Compound & Space group & Case & Method & Remark & A$_{iso}$(²⁹Si) [MHz] & b(²⁹Si) (A∥ = a + 2b) [MHz] \\
\hline
4H-SiC & #186 & P on the Si site adjacent to Cl on the C site (P$_{Si}$–Cl$_{C}$), 4H polytype, charge -1, spin 1/2, on the hexagonal site of C and the quasi-cubic site of Si, about C1 symmetry, nucleus: Si with 4 C at 1.88 to 1.90 Å, 2.67 Å from the atom with the most spin & r²SCAN on HSE06 geometries & the isotropic part lacks core polarization & -0.56 & -1.84 \\